Simulation summary

FePt$_2$Au (R$\bar{3}$m)
functional: DFT-r2SCAN
computed E$_{gap}$: 0.00 eV

Pt2Cu, (001) film, about 11 Å thick, with Al for the outermost Pt
functional: DFT-HSE06
computed E$_{gap}$: 0.00 eV

URhSn (P$\bar{6}$2m), neutral vacant Sn site, 27-atom cell
functional: DFT-PBEsol
N(E) within ~0.4 eV of E$_F$: 2.001 states/eV per atom
spin polarization ratio near the Fermi energy: 70.63 %
net magnetic moment of the simulation cell (spin only): 18.32 μ_B
largest local spin magnetic moment μ$_{spin}$: 1.833 μ_B

Ba2Zn3In4Sn (P-4m2)
functional: optPBE-vdW
N(E) within ~0.4 eV of E$_F$: 0.383 states/eV per atom

NiSb2O6 (P42/mnm), (100) surface, 9.3 Å film
functional: DFT-PBEsol
E$_{vac}$ − E$_{CBM}$: 6.49 eV

CaSc2Zr3N6 (P-1), Ti substituting for Zr (site 2 of 2), 1 in 9
functional: vdW-DF2
N(E) within ~0.4 eV of E$_F$: 0.228 states/eV per atom

ScSe$_5$ (Cmcm)
functional: rVV10
lowest optical-branch frequency at the BZ center (negative for an imaginary mode): 29.59 cm^-1

La$_2$Ir$_3$PdAl$_4$ (P$\bar{4}$m2), neutral Al on the Pd site, 40-atom cell
functional: DFT-r2SCAN
N(E) within ~0.4 eV of E$_F$: 0.613 states/eV per atom